Calculated properties

When the reaction cyclo[C(CH2CH3)CH2CH2CHCHCH]* → cyclo[C(CH2CH3)CH2CHCHCHCH]* + H* on Ru(10-11) is calculated with r²SCAN+rVV10//rev-vdW-DF2 (remark: the same calculation in rev-vdW-DF2 missed its lab check), the activation barrier from the adsorbed reactant is 0.00 eV and the energy of the transition state relative to the gas-phase reactant is -3.28 eV.
When the reaction SiCl2I2* → SiCl2I* + I* on Si/Ti-terminated C54-TiSi2(131) (axes a < b < c) is calculated with RPBE//rev-vdW-DF2 (remark: an adsorbate has partly split; it probably has a faster way to split), the activation barrier from the adsorbed reactant is 0.01 eV.